Simulation summary

| crystal | space group | case | functional | remark | result |
|---|---|---|---|---|---|
| CuSn2 | Fm-3m | - | WC | doubtful | DOS within ~0.2 eV of E_F 0.501 states/eV per atom; average electron speed at the Fermi level 10.74 10⁵ m/s |
| CdHg4SeTe4 | R3m | +4.5% biaxial strain in the (11-20) plane, other dimensions held | HSE06 | - | strain energy 36.30 meV per atom; average in-plane stress (tensile positive) 3.164 GPa |
| ZnRh₂CaSr | Imm2 | - | r²SCAN+rVV10 | - | DOS within ~0.2 eV of E_F 0.455 states/eV per atom |
| Zn₂TiSb | I-4m2 | - | PBEsol | - | V/N 16.6 Å³/atom |
| Ag₅CuPt₂ | I4/mmm | - | HSE12 | - | V/N 16.2 Å³/atom |
| LiCuGa2Se2S2 | C2 | - | HSE06 | - | V/N 21.0 Å³/atom |
| Lu₂CN₂O₂ | P6₃/mmc | - | PBEsol | - | minimum optical phonon frequency ω_min at the Γ point (imaginary modes negative) 16.40 1/cm; ε_∞ (isotropic average) 4.249; long-wavelength refractive index n_∞ averaged over polarisation directions 2.061; birefringence n_∥ − n_⊥ relative to the optic axis 0.335 |
| Hg₄BeS₄Te | R3m | - | PBEsol | without LO-TO splitting | highest optical phonon frequency at Γ 600 1/cm |
| Hf2Nb3V3S12 | P1 | - | LDA | doubtful: it includes the strain energy of another functional's geometry | HfNb₃S₆–HfV₃S₆ mixing energy (R-3 endmembers as reference) 7.616 meV per atom |
| Cu₆LiGe | P-6m2 | - | PBEsol | - | V/N 11.8 Å³/atom |
| tetranickel nitride (Ni₄N) | Pm-3m | -2.4% biaxial strain in (001), no Poisson relaxation | r2SCAN | - | minimum optical phonon frequency ω_min at the Γ point (imaginary modes negative) 84.24 1/cm |
| NiPt₂Zr | P4/mmm | - | optPBE-vdW | - | second-order elastic constant C13 153.7 GPa; second-order elastic constant C33 293.1 GPa; second-order elastic constant C44 102.6 GPa; Poisson's ratio (Voigt–Reuss–Hill average) 0.307; isotropic aggregate V_P 4.709 km s⁻¹; polycrystalline transverse sound velocity 2.485 km s⁻¹ |
| TiHf₂S₆ | P-3m1 | ε_biax = +1% in the (0001) plane | LDA | - | calculated E_g 0.45 eV |
| GaLuRb₂Cl₆ | R-3 | - | r2SCAN | - | ΔE_f -2.12 eV atom⁻¹ |
| ZnCo₄V₃ | R-3m | - | PBEsol | - | ΔE_f -0.14 eV atom⁻¹ |
| NiZrSi | Pnma | - | r2SCAN | without LO-TO splitting | highest optical phonon frequency at Γ 399 1/cm |